orthorhombic TiNb₃Ga₂ (Cmmm, No. 65) by PBEsol (remark: without LO-TO splitting) → highest zone-center phonon frequency 287 cm-1
tetragonal Cu₅Al₄ (I4/mmm, No. 139) by EAM (force field) (remark: without LO-TO splitting) → highest zone-center phonon frequency 329 cm-1
triclinic W₂Mo₁₃ (P1̄, No. 2) by PBEsol (remark: without LO-TO splitting) → highest zone-center phonon frequency 253 cm-1
monoclinic Ta₂MoGe₂Si₄ (C2, No. 5) by PBEsol (remark: without LO-TO splitting) → highest zone-center phonon frequency 413 cm-1
hexagonal Y₃PtAl₃Ge₂ (P6̄2m, No. 189) by PBEsol (remark: without LO-TO splitting) → highest zone-center phonon frequency 341 cm-1
monoclinic Co₇Pt₃ (C2/m, No. 12) by SevenNet-0 (machine-learned potential) (remark: without LO-TO splitting) → highest zone-center phonon frequency 215 cm-1
tetragonal K₂CdGeO₄ (I4̄, No. 82) by PBEsol (remark: without LO-TO splitting) → highest zone-center phonon frequency 723 cm-1
TiSiNbGe3 (C2) by PET-OMat-S (machine-learned potential) (remark: without LO-TO splitting) → highest zone-center phonon frequency 334 cm-1
tetragonal Al₈Si (I4/mmm, No. 139) by PET-OMat-S (machine-learned potential) (remark: without LO-TO splitting) → highest zone-center phonon frequency 299 cm-1
tetragonal Co₆Pd (I4/mmm, No. 139) by PBEsol (remark: without LO-TO splitting) → highest zone-center phonon frequency 262 cm-1
tetragonal Nb₅CrMn₄ (P4/mmm, No. 123) by PBEsol (remark: without LO-TO splitting) → highest zone-center phonon frequency 297 cm-1
Cu7Al6 (R-3m) by PET-OMat-S (machine-learned potential) (remark: without LO-TO splitting) → highest zone-center phonon frequency 404 cm-1
tetragonal Cu₂VS₄ (P4̄2m, No. 111) by rVV10 (remark: without LO-TO splitting) → highest zone-center phonon frequency 446 cm-1
orthorhombic Ga₂AlN₂P (Imm2, No. 44) by PET-MAD-S 1.6 (machine-learned potential) (remark: without LO-TO splitting) → highest zone-center phonon frequency 665 cm-1
orthorhombic CaMgS₂ (Cmcm, No. 63) by PET-OMat-S (machine-learned potential) (remark: without LO-TO splitting) → highest zone-center phonon frequency 370 cm-1
orthorhombic Mn₆Rh₅Pd (Cmmm, No. 65) by MACE-MPA-0 (machine-learned potential) (remark: without LO-TO splitting) → highest zone-center phonon frequency 254 cm-1